| formula | symmetry | theory | maximum zone-centre phonon frequency ω_max of the modelled cell [1/cm] | energy relative to the composition-weighted average of In2GaAlAs4 and In2GaAlP4 in their Cm forms [meV/atom] |
|---|---|---|---|---|
| In2GaAlAs2P2 | Cm | MACE-MPA-0+D3(BJ) (machine-learned potential) | 401.2 | -5.630 |